Formula & Symmetry & Case & Functional & Remark & Result \\
\hline
wurtzite AlN & - & Ga–H complex (Ga_Al–H_i), Q = 0, S = 1/2, point group ~Cs & PBEsol on HSE06 geometries & this charge is never the stable one & total spin population on the Al atoms 0.10 electrons; total spin population on the Ga atoms 0.00 electrons; total spin population on the H atoms 0.49 electrons; total spin population on the N atoms 0.41 electrons \\
α-Al2O3 & R-3c & Hf–Zn complex (Hf_Al–Zn_Al), -1 charge state, S = 1/2, symmetry close to C1 & HSE & - & total spin population on the Al atoms 0.04 electrons; total spin population on the Hf atoms 0.65 electrons; total spin population on the O atoms 0.30 electrons; total spin population on the Zn atoms 0.01 electrons \\